DFT results

monoclinic Ag2Cs2SeS (P2_1/m)
functional: r²SCAN with spin–orbit coupling
r2SCAN gap with the coupling: 2.33 eV

YGaSn (I41md)
functional: r²SCAN
states at the Fermi level: 0.41 per eV per atom